DFT results

crystal; space group; case; method; remark; result
Ti3IrO; Cmcm; (130) surface; r²SCAN; -; γ_surf 1.90 J/m²
GeAs2Te4; R-3m; germanium vacancy; a hydrogen-like model (on r2SCAN+rVV10's band mass); a hydrogen-like estimate; "DD-RSH-CAM acceptor ionisation energy of the defect, measured from the valence band edge 0.00 eV; deepest defect level from the nearest band edge (DD-RSH-CAM) 0.00 eV"
FeCoBi2O6; R3; -; r²SCAN; -; volume per atom 11.7 Å3/atom
(11-3) V9Sc7O24 surface; P1; on: anion, u: V 4; r2SCAN+U with 4 eV on V; -; anion-site hydrogen adsorption energy ΔE_ads -0.77 eV
Al5O3N3; Pmm2; -; HSE; -; computed VBM–CBM gap 5.04 eV
PdCu2Te6; P-31m; -; r2SCAN+rVV10; -; formation energy per atom -0.13 eV/atom
CeTmRu; Pnma; (101) surface; r²SCAN; -; vacuum work function 3.03 eV
Zr48GeSi15; P1; -; r²SCAN; -; magnetic moment per atom 0.00 μ_B/atom
(210) inverse perovskite InLu3N surface; -; -; r²SCAN; -; vacuum work function 3.49 eV
Zr7PdO16; P1; -; r²SCAN; -; formation energy per atom -3.27 eV/atom
SnMg32C15; Im-3m; -; HSE; -; volume per atom 14.0 Å3/atom
CrPt8; I4/mmm; -; r²SCAN; -; "ρ 19.77 g/cm^3; energy relative to the most stable decomposition products -10 meV atom⁻¹; cohesive energy (E_coh) 5.61 eV/atom; N(EF) 1.48 per eV per atom"